Calculated properties

r2SCAN+rVV10 gives HfSe3 (P21/m) a density of 7.30 g/cm^3, an E_hull (compound itself excluded from the hull) of -14 meV per atom and an E_coh of 4.88 eV/atom.

r2SCAN+rVV10 predicts that Cs₆SI₄ (R-3c, rhombohedral) has a density of 3.91 g/cm^3, an E_hull (compound itself excluded from the hull) of 40 meV per atom and an E_coh of 2.85 eV/atom.

r2SCAN gives Sr₆Ga₇O₁₆ (I-43d, cubic) a density of 4.16 g/cm^3, an E_hull (compound itself excluded from the hull) of 30 meV per atom, an E_coh of 5.14 eV/atom and a density of states at the Fermi energy of 0.07 per eV per atom.

r2SCAN predicts that ErTa₃C₄ (Cmmm, orthorhombic) has a density of 13.25 g/cm^3, an E_hull (compound itself excluded from the hull) of 4 meV per atom and a density of states at the Fermi energy of 0.27 per eV per atom.